Simulation summary

Formula; Symmetry; Case; Functional; Formation energy [eV]
cesium hydride; P63/mmc; V_Cs^× defect, cesium-rich, 36 atoms/cell; r²SCAN; 3.0